First-principles data

1. amorphous ternary oxide containing gallium and zinc in a mole ratio of 1 to 5, O atom (bonded to 1 Ga and 2 Zn; 3.64 Å from the defect) at interstitial H (charge +1; as a hydroxyl; nearest metals Zn at 2.3 Å, Zn at 2.4 Å, Zn at 2.4 Å, Ga at 2.6 Å and Zn at 3.1 Å): r²SCAN (remark: such values missed their lab check; a learned potential made the glass; includes a lasting rearrangement of the glass) electric quadrupole coupling constant C_Q of the O-17 nucleus 4.68 MHz, quadrupolar asymmetry parameter η_Q 0.53
2. amorphous indium gallium zinc oxide with an atomic ratio of In:Ga:Zn = 2:1:1, O atom (bonded to 1 In and 2 Ga; to 2 In and 2 Ga without the defect; 2.29 Å from the defect) at interstitial H (charge -1; as a hydroxyl; nearest metals In at 2.4 Å, Ga at 2.5 Å, In at 2.8 Å, In at 2.8 Å and In at 3.2 Å): LAK on r²SCAN geometries (remark: such values missed their lab check; a learned potential made the glass; it may ionize in a larger cell; metals trap two of the electrons, and in HSE06 such forms are almost never as stable as charge +1; includes a lasting rearrangement of the glass; the sign means little, as η is near 1) electric quadrupole coupling constant C_Q of the O-17 nucleus -3.31 MHz
3. slab of Si(001) with an otherwise unterminated 2×1 surface, band of the bend of GeH bonded to three Si (2 modes per cell) at the reacting site before the step Cl* + H* → HCl(g) (at the two atoms of one dimer (Si-Cl and Ge-H)), 2.4 nm² supercell: rev-vdW-DF2 (remark: not checked against measurements) I_IR per cell (E ⊥ surface) 5.1 km/mol
4. CH₃CH(CH₃)OH adsorbed on Rh(111) precovered with 1.3 hfac per nm², 1.57 nm² cell, hfac: hexafluoroacetylacetonate: optB88-vdW//rev-vdW-DF2 (remark: the same calculation in rev-vdW-DF2 missed its lab check on clean surfaces) adsorption energy, with more negative values meaning stronger binding -1.47 eV
5. amorphous ternary oxide containing gallium and zinc in a mole ratio of 5 to 1, mean spectrum of 8 random O atoms, pristine, quenched model 4, 1 eV broadening, energies calibrated against the measured ZnO peak: r²SCAN with half a core hole (remark: such values missed their lab check; a learned potential made the glass) O K-edge absorption onset at a cross section of 0.25 Mb 532.84 eV, centroid energy of the O K-edge absorption spectrum between 528 and 548 eV 539.32 eV, X-ray energy at which the O K-edge absorption has its only peak 536.3 eV
6. amorphous Al2O3 on amorphous InGa3Zn2O8, Zn atom (bonded to 5 O at 1.99 to 2.19 Å; 1.2 Å from the defect's centre; 0.9 Å into the amorphous InGa3Zn2O8 from the interface) at a Ga vacancy with added H (charge 0; 1.5 Å into the amorphous InGa3Zn2O8 from the interface) in a stack: r²SCAN ΔSCF on HSE06 geometries (remark: atoms' shifts narrowly missed their lab check; one small model of the interface; includes a wider rearrangement of the stack; atoms move off their sites) Zn 2p core-level shift relative to the same atom in the defect-free structure -0.25 eV
7. hydroxylated monoclinic HfO2(001), with 7.6 bridging OH per nm², surface O atom (bonded to 2 Hf, and to Hf of the adsorbate; 0.1 Å below the adsorbate-free surface's top heavy atom; one of 2 alike) beside the adsorbed product of the step O-H* + (O)2Hf(NMe2)2* → (O)3Hf(NMe2)* + HNMe2 (earlier: Hf(NMe2)4 binds at O-H and loses NMe2 as HNMe2, then the grafted group loses NMe2 as HNMe2 to another O-H), coverage 0.95 per nm²: r²SCAN+rVV10 (remark: the product may have lower forms) smallest bonded O–Hf distance 2.03 Å, length of the longest oxygen–hafnium bond 2.13 Å, O–Hf bond length to the adsorbate 2.09 Å
8. OH/H-terminated AlN(10-10) (one OH per surface Al, one H per surface N), etch step *Al + *NH2 + HF(g) → *Al-F + NH3(g) (HF turning NH2 into NH3; once the site has reacted with 1 HF), 0.93 nm² supercell: r²SCAN+rVV10 (remark: the surface is metastable, as it has a lower form) energy of the highest occupied state of the initial slab, referenced to vacuum -7.03 eV, vacuum-aligned LUMO level of the starting slab -2.05 eV, E_HOMO of the reacted slab (E_vac = 0, any gas product removed) -7.18 eV, lowest unoccupied orbital energy ε_LUMO of the slab relative to E_vac (post-step, any volatile product removed) -2.27 eV
9. GeH₂(OH)-GeH₃ as a germanium cluster model, Ge-Ge bond oxidized by H₂O₂(aq) with F⁻(aq), 3 extra waters included explicitly, relative to the preassociated etchant at 1 M, single-step oxidation path: PBE0-D3(BJ)/SMD//B3LYP-D4 (remark: this method missed its lab check; the change with temperature is unreliable; ωB97M-V's barriers for Ge and SiGe are far above those from measured etch rates) common logarithm of the transition-state theory (TST) rate per bond per second with 1 molar pre-associated etchant at 80 °C -5.8
10. TiSi₂ (titanium silicide) [Cmcm, no. 63], phosphorus trapped by the titanium vacancy, nearest neighbors of P: 8 Si: RPBE on rescaled r²SCAN geometries (remark: not checked against measurements; the lowest interstitial has a host atom off its site, which may take a high barrier to reach; in the undisturbed crystal it would dissolve less, bind to vacancies more strongly and perhaps move faster) binding energy of interstitial phosphorus to the vacancy excluding ZPE (positive for attraction) 2.77 eV, trapping energy of interstitial phosphorus at the vacancy (positive if trapping is favourable, including r2SCAN zero-point energy) 2.78 eV
11. gaseous YH(OiPr)2, name: hydridodiisopropoxoyttrium: PBE0-D3(BJ)//ωB97X-D3(BJ) (remark: not checked against measurements) vertical ionization energy 8.40 eV, adiabatic ionization energy (rearranged cation) 6.96 eV, electron affinity (vertical) 0.40 eV, adiabatic electron affinity 0.65 eV, vertical photodetachment energy of the anion 0.79 eV
12. amorphous indium gallium zinc oxide with an atomic ratio of In:Ga:Zn = 2:1:3, In atom (bonded to 5 O; to 6 O without the defect; 3.34 Å from the defect) at an O vacancy (charge +2; the missing O was bonded to 3 In and 1 Ga; nearest metals In at 2.2 Å, In at 2.3 Å, In at 2.5 Å, Ga at 2.6 Å and Ga at 3.1 Å): r²SCAN (remark: such values missed their lab check, which had only other elements; a learned potential made the glass; the sign means little, as η is near 1) ¹¹⁵In NQCC (C_Q) -197 MHz, quadrupolar asymmetry parameter η_Q 0.96